First-principles data

| Formula | Functional | Remark | Result |
|---|---|---|---|
| V₂AlC(0001) (P6₃/mmc) on a FeSe₂(001) (Pnnm) substrate | r2SCAN+rVV10 with HSE06 band edges | this method failed a lab check: a barrier's change between two metals on one substrate | n-SBH 0.66 eV; p-SBH 0.89 eV |
| 1L-PbI₂ in contact with Co(0001) | r2SCAN+rVV10 with HSE06 band edges | the sheet didn't stay whole; this method failed a lab check: a barrier's change between two contacts, against spectra | n-SBH 0.452 eV |
| Fe₂B(001) (I4/mcm) on a BiVO₄(010) (Pbcn) substrate | r2SCAN+rVV10 with HSE06 band edges | this method failed a lab check: a barrier's change between two metals on one substrate | n-SBH 0.54 eV |
| P63/mmc Pr(0001) on F-43m GaN(111)A | r2SCAN+rVV10 with HSE06 band edges | this method failed a lab check: a barrier's change between two metals on one substrate; 4f levels left out | n-SBH 1.25 eV; p-SBH 1.75 eV |